{"compound": "O-vacancy–S complex near the interface of SiO2 on the basal polar faces of 4H-SiC", "system": "0.7 Å into the amorphous SiO2 from interface 2, the C face, (000-1), of 4H-SiC against SiO2", "method": "HSE06 hybrid DFT", "remark": "one site in one model; this method missed its lab check", "transition level above valence band of 4H-SiC (+1/0) [eV]": 0.09}